Simulation summary

compound	symmetry	functional	remark	energy of formation [eV/atom]	measured
In₅As₃S₃	Pmm2, No. 25	PBEsol+D3(BJ)	doubtful: it includes the strain energy of another functional's geometry	-0.30	-
InCuSnS₃	Ama2, No. 40	PET-OMat-S (machine-learned potential)	-	-0.36	-
NbTi2Si2C5	P3m1	PBEsol	-	-0.01	-
SrNiPdSi	P63mc	SCAN	doubtful: it includes the strain energy of another functional's geometry	-0.61	-
MnGeI4	C2/m	r²SCAN+rVV10	-	-0.84	-
Hg₅BeS₃Se₃	P3m1, No. 156	MS1	doubtful: it includes the strain energy of another functional's geometry	-0.24	-
ScTiPbN	P-6m2	r²SCAN+SOC	-	-1.18	-
MgScAlTe₄	I-4, No. 82	PBEsol	-	-0.67	-
L10 FeAu	-	PET-OMat-S (machine-learned potential)	-	0.16	-
ZrGe₅As₈	I-4, No. 82	PBEsol	-	0.04	-
K₃SeO₄F	I4/mcm, No. 140	HSE06	-	-1.76	-
MoN	Pm-3m	WC	doubtful: it includes the strain energy of another functional's geometry	-0.50	MoN (phase not stated): formation enthalpy -70 kJ/mol